First-principles data

RhPt8Al2 (space group C2/m), (001) surface, 11.8 Å film; r²SCAN+SOC (remark: doubtful: it includes the strain energy of another functional's geometry); γ_surf: 1.90 J m-2
Mg3Te2Se (space group Immm); HSE06; compression modulus: 54 GPa